Computed values

In2Si7 (#162)
functional: PBEsol
energy of formation: 0.48 eV/atom